Computed values

compound	case	theory	remark	Co 2p3/2 binding energy (referenced to the Fermi level, calibrated to one measured line) [eV]
pristine cobalt (0001) substrate	surface Co atom (bonded to 9 Co, and to O of the adsorbate; 0.1 Å above the adsorbate-free surface's top heavy atom; one of 4 alike) beside reacted H2O2 (split into 2 × OH (on Co)), adsorbed at a surface density of 1.19 × 10¹⁴ per cm²	r²SCAN ΔSCF on r²SCAN+rVV10 geometries	its calibration, in a metal, may not carry over; other products may be lower; about the mean of a spin-split line	778.33